Formula & System & Method & d$_{min}$(Zr_ads-Cu_surf) [Å] \\
\hline
Zr(OEt)4 adsorbed on bare Cu(111) & undissociated, 0.67 molecules/nm² & vdW-DF2 & 3.15 \\